Calculations on the (100) surface plane of BaPdSiGe2 (I4mm, No. 107) (4.5-Å-thick slab) with HSE06 yield a calculated bandgap energy of 0.00 eV.
Calculations on a (110) slab of V$_2$Ru$_2$Ga (Cmcm) (8.9 Å thick layer) with r2SCAN yield a calculated bandgap energy of 0.00 eV.
With HSE06, we obtain for a (11-20) slab of Ta$_2$TiSiC$_4$ (P3m1) (8.2 Å thick layer) a calculated bandgap energy of 0.00 eV.
Calculations on a (110) slab of SrCd$_2$ (Imma) (6.4 Å thick layer) with r2SCAN yield a calculated bandgap energy of 0.00 eV.
With HISS, we obtain for the (100) surface of KNa2CrO4 (I-42m) (11.5 Å film) a calculated bandgap energy of 3.12 eV.
Calculations on a (110) slab of zinc-blende BePo (F-43m) (12.3 Å thick layer) with HISS+SOC yield a calculated bandgap energy of 1.54 eV.
Calculations on a (11-20) slab of Mg$_2$Zn$_3$S$_3$Te$_2$ (R3m) (4.1 Å thick layer) with MS1 yield a calculated bandgap energy of 3.42 eV.
With HSE06+D3(BJ), we obtain for HfTiSe2Te2 (Cm) a calculated bandgap energy of 0.00 eV.